Simulation summary

When KBiS2 (R-3m) is calculated with r²SCAN+SOC (remark: The undoped crystal's own electrons and holes change the coefficient by 10 μV/K or more up to 10¹⁸ per cm³ at 900 K, and the second set's often at heavier doping and lower temperature too. Those values hang on the gap, and on giving electrons and holes the same relaxation time. r2SCAN usually makes a gap too narrow. HSE06 gives these bands a gap of 1.54 eV), the ni(900 K) is 1.6e+17 per cm³. When WY3B7 (Cmcm) is calculated with r²SCAN+SOC (remark: The undoped crystal's own electrons and holes change the coefficient by 10 μV/K or more up to 10²¹ per cm³ at 300 K, up to 10²¹ at 600 K and up to 10²¹ at 900 K, and the second set's often at heavier doping and lower temperature too. Those values, of which some even have their sign reversed, hang on the overlap, and on giving electrons and holes the same relaxation time. r2SCAN can close a real gap. HSE06 gives these bands no gap), the ni(300 K) is 2.8e+20 per cm³, the ni(600 K) is 4.6e+20 per cm³ and the ni(900 K) is 7.4e+20 per cm³. When BiLaO2Te (I4mm) is calculated with r²SCAN+SOC (remark: The undoped crystal's own electrons and holes change the coefficient by 10 μV/K or more up to 10¹⁸ per cm³ at 600 K and up to 10¹⁹ at 900 K, and the second set's often at heavier doping and lower temperature too. Those values hang on the gap, and on giving electrons and holes the same relaxation time. r2SCAN usually makes a gap too narrow. HSE06 gives these bands a gap of 1.01 eV), the ni(600 K) is 5.1e+16 per cm³ and the ni(900 K) is 1.5e+18 per cm³. We ran r²SCAN+SOC on Ga2Ca (P6_3/mmc) (remark: The undoped crystal's own electrons and holes change the coefficient by 10 μV/K or more up to 10²⁰ per cm³ at 300 K, up to 10²⁰ at 600 K and up to 10²¹ at 900 K, and the second set's often at heavier doping and lower temperature too. Those values, of which some even have their sign reversed, hang on the overlap, and on giving electrons and holes the same relaxation time. r2SCAN can close a real gap. HSE06 gives these bands no gap) and found that its ni(300 K) is 3.5e+20 per cm³, its ni(600 K) is 3.8e+20 per cm³ and its ni(900 K) is 4.2e+20 per cm³.